| compound | space group | functional | average volume per atom [Å^3/atom] |
|---|---|---|---|
| Rb$_{2}$Cr$_{2}$NpS$_{6}$ | C2/m | r2SCAN meta-GGA | 25.1 |
| Cs$_{3}$AtCl$_{2}$ | P$\bar{3}$m1 | r2SCAN+rVV10 | 46.8 |